First-principles data

clean Cu(111) surface, surface Cu atom (bonded to 9 Cu, and to Mo of the adsorbate; 0.1 Å below the adsorbate-free surface's top heavy atom) beside reacted MoOCl4 (split into Cl3MoO (on Cu) and Cl (on Cu)), adsorption density 1.14 nm⁻² | r2SCAN+rVV10 (remark: other products may be lower) | smallest bonded Cu–Cu distance: 2.42 Å | upper end of the Cu–Cu bond-length range: 2.59 Å | bond length between surface Cu and adsorbate Mo: 2.49 Å